DFT results

rev-vdW-DF2 gives the reaction RuO(CH2CHCH2)* → Ru(CH2CHCH2)* + O* on Ru(0001) a Ru-O distance in the transition state (breaking bond) of 2.71 Å, a magnitude of the transition state's imaginary frequency (rigid slab) of 61 cm-1, a net Bader charge on the adsorbate in the transition state of -0.67 e and a zero-point correction to the forward barrier of 0.05 eV.